monoclinic HfO2 (P21/c), Lu on Hf's site next to Zr on Hf's site, charge +1, spin 1, about C1 symmetry | DD-PBE0 on HSE06 geometries | total spin-up minus spin-down population of the Hf atoms -0.05 electrons | total spin-up minus spin-down population of the Lu atoms 0.01 electrons | total spin-up minus spin-down population of the O atoms 2.06 electrons | total spin-up minus spin-down population of the Zr atoms -0.02 electrons